{"compound": "Cu3Ti", "space_group": "Fm-3m", "method": "PBEsol", "formation energy per atom [eV per atom]": -0.08}
{"compound": "Zn2CaO3", "space_group": "Immm", "method": "PBEsol+D3", "formation energy per atom [eV per atom]": -2.07}
{"compound": "InCdLiSe3", "space_group": "Cm", "method": "PBEsol", "remark": "doubtful", "mean clamped-ion dielectric constant": 6.665, "mean long-wavelength refractive index": 2.582}
{"compound": "TlPbCsCl6", "space_group": "P312", "method": "mBEEF", "formation energy per atom [eV per atom]": -1.34}